{"compound": "PrPdIn5(112) surface", "space_group": "P4/mmm, no. 123", "method": "r²SCAN", "remark": "on (112), next to In and Pr", "dissociative chemisorption energy of H2S with fragments on neighbouring sites at the r²SCAN level [eV]": -0.89}
{"compound": "Tb4PdZn3", "space_group": "P4/mmm", "system": "(104) surface", "method": "r²SCAN", "remark": "on (104), S next to Tb, H to Tb and Zn", "dissociative chemisorption energy of H2S with fragments on neighbouring sites at the r²SCAN level [eV]": -2.49}
{"compound": "Pd2Pt5Zn(114) surface", "space_group": "I4/mmm, no. 139", "method": "r²SCAN", "remark": "on (114), S next to Pd and Pt, H to Pt", "dissociative chemisorption energy of H2S with fragments on neighbouring sites at the r²SCAN level [eV]": -1.78}
{"compound": "DyPdIn5(112) surface", "space_group": "P4/mmm, no. 123", "method": "r²SCAN", "remark": "on (112), nearest to In", "dissociative chemisorption energy of H2S with fragments on neighbouring sites at the r²SCAN level [eV]": -1.05}
{"compound": "CoNiPt2(102) surface", "space_group": "P4/mmm, no. 123", "method": "r²SCAN", "remark": "on (102), S next to Ni, H to Ni and Pt", "dissociative chemisorption energy of H2S with fragments on neighbouring sites at the r²SCAN level [eV]": -1.72}
{"compound": "YNi5B2(103) surface", "space_group": "Immm, no. 71", "method": "r²SCAN", "remark": "on (103), S next to Ni, H to B and Ni", "dissociative chemisorption energy of H2S with fragments on neighbouring sites at the r²SCAN level [eV]": -1.62}
{"compound": "Pd2TlIn2(0001) surface", "space_group": "P-3m1, no. 164", "method": "r²SCAN", "remark": "on (0001), next to In and Pd", "dissociative chemisorption energy of H2S with fragments on neighbouring sites at the r²SCAN level [eV]": -0.80}
{"compound": "TiWNi6(112) surface", "space_group": "P4/mmm, no. 123", "method": "r²SCAN", "remark": "on (112), next to Ni and W", "dissociative chemisorption energy of H2S with fragments on neighbouring sites at the r²SCAN level [eV]": -2.30}
{"compound": "PtAg5", "space_group": "P-62m", "system": "(0001) surface", "method": "r²SCAN", "remark": "on the PtAg2 side of (0001), next to Ag and Pt", "dissociative chemisorption energy of H2S with fragments on neighbouring sites at the r²SCAN level [eV]": -0.78}
{"compound": "Pt2Cu(102) surface", "space_group": "Pnma, no. 62", "method": "r²SCAN", "remark": "on (102), S next to Pt, H to Cu and Pt", "dissociative chemisorption energy of H2S with fragments on neighbouring sites at the r²SCAN level [eV]": -1.79}
{"compound": "Ni3Ti-type ZrPd3(0001) surface", "method": "r²SCAN", "remark": "on the first side of (0001), next to Pd and Zr", "dissociative chemisorption energy of H2S with fragments on neighbouring sites at the r²SCAN level [eV]": -1.74}
{"compound": "D019 Ni3In(0001) surface", "method": "r²SCAN", "remark": "on (0001), next to Ni", "dissociative chemisorption energy of H2S with fragments on neighbouring sites at the r²SCAN level [eV]": -2.26}
{"compound": "Ni20Zn3B6(111) surface", "space_group": "Fm-3m, no. 225", "method": "r²SCAN", "remark": "on the Ni6Zn side of (111), next to Ni", "dissociative chemisorption energy of H2S with fragments on neighbouring sites at the r²SCAN level [eV]": -2.27}
{"compound": "NiPdSi2", "space_group": "Pmc21", "system": "(110) surface", "method": "r²SCAN", "remark": "on (110), next to Si", "dissociative chemisorption energy of H2S with fragments on neighbouring sites at the r²SCAN level [eV]": -1.91}
{"compound": "CrNi2B4(112) surface", "space_group": "Immm, no. 71", "method": "r²SCAN", "remark": "on (112), S next to B and Cr, H to B", "dissociative chemisorption energy of H2S with fragments on neighbouring sites at the r²SCAN level [eV]": -1.20}
{"compound": "Mg2MnPd5(201) surface", "space_group": "Pbam, no. 55", "method": "r²SCAN", "remark": "on (201), S next to Mn and Pd, H to Pd", "dissociative chemisorption energy of H2S with fragments on neighbouring sites at the r²SCAN level [eV]": -1.63}
{"compound": "Sr3Pd7B2(0001) surface", "space_group": "R-3m, no. 166", "method": "r²SCAN", "remark": "on (0001), S next to Pd and Sr, H to Pd", "dissociative chemisorption energy of H2S with fragments on neighbouring sites at the r²SCAN level [eV]": -2.36}
{"compound": "CoPd8(301) surface", "space_group": "I4/mmm, no. 139", "method": "r²SCAN", "remark": "on (301), S next to Pd, H to Co and Pd", "dissociative chemisorption energy of H2S with fragments on neighbouring sites at the r²SCAN level [eV]": -1.66}
{"compound": "CuAu-type NiPt(101) surface", "method": "r²SCAN", "remark": "on (101), S next to Ni, H to Ni and Pt", "dissociative chemisorption energy of H2S with fragments on neighbouring sites at the r²SCAN level [eV]": -1.60}
{"compound": "YPdSn(101) surface", "space_group": "Pnma, no. 62", "method": "r²SCAN", "remark": "on (101), S next to Y, H to Pd and Y", "dissociative chemisorption energy of H2S with fragments on neighbouring sites at the r²SCAN level [eV]": -1.83}
{"compound": "YNiSn(101) surface", "space_group": "Pnma, no. 62", "method": "r²SCAN", "remark": "on (101), next to Ni and Y", "dissociative chemisorption energy of H2S with fragments on neighbouring sites at the r²SCAN level [eV]": -2.58}
{"compound": "La3Pt4Al4(011) surface", "space_group": "Immm, no. 71", "method": "r²SCAN", "remark": "on (011), S next to La, H to Pt", "dissociative chemisorption energy of H2S with fragments on neighbouring sites at the r²SCAN level [eV]": -2.21}
{"compound": "Pt2GaSi2(0001) surface", "space_group": "P6_3/mmc, no. 194", "method": "r²SCAN", "remark": "on (0001), S next to Si, H to Pt", "dissociative chemisorption energy of H2S with fragments on neighbouring sites at the r²SCAN level [eV]": -0.89}
{"compound": "CrB-type NiB(111) surface", "method": "r²SCAN", "remark": "on (111), next to B and Ni", "dissociative chemisorption energy of H2S with fragments on neighbouring sites at the r²SCAN level [eV]": -1.51}